Simulation summary

formula	system	theory	mean bond length from W to the ligand's O on N [Å]	d_mean(W–O_carbonyl) [angstrom]	average W–O distance to the oxo ligands [angstrom]	average W–O_w bond distance [angstrom]	no. of H-bonds donated to outer H₂O	number of HOH···solute hydrogen bonds from the outer waters
[WO3(C2H3NO2)(H2O)]²⁻ in aqueous solution	octahedral, singlet, ligand bound by 1 O on N and 1 carbonyl O; ligand, in any protonation state: acetohydroxamate	B3LYP-D4/C-PCM with 12 explicit outer waters	2.054	2.180	1.786	2.407	2	10